Calculated properties

We ran PBEsol on LuIn2BiTe4 (P2/m) (on the lattice of LaIn2BiTe4) and found that its VRH Poisson's ratio is 0.233, its polycrystalline longitudinal elastic wave velocity v_l is 2.746 km/s, its shear sound speed (polycrystalline) is 1.620 km/s and its θ_D^el is 165.6 K.